amorphous HfO2 with 6.7×10¹⁴ OH/cm², reaction O-H* + HfCp(OMe)3 → O-Hf(C5H5)(OMe)2* + MeOH (HfCp(OMe)3 = (cyclopentadienyl)trimethoxohafnium) at a full inhibitor layer of bis(dimethylamino)dimethylsilane (bound by SiMe2(NMe2)2 + H* → SiC4H12N* + C2H7N; 1.7 per nm²), 1.19 nm² surface unit cell, gas-phase pressure of 10 Pa; transition-state theory on rev-vdW-DF2//r²SCAN+rVV10 (remark: not checked against measurements; from a constrained structure, not a true saddle; includes a rearrangement of the surface; one patch of a glass that a learned potential made; the top may be a constrained point on the way into the layer; with estimated vibrations); common logarithm of the net per-site reaction rate in s⁻¹ at 150 °C, competition from other reactions ignored -9.9; common logarithm of the net per-site reaction rate in s⁻¹ at 250 °C, competition from other reactions ignored -9.3; common logarithm of the net per-site reaction rate in s⁻¹ at 350 °C, competition from other reactions ignored -8.8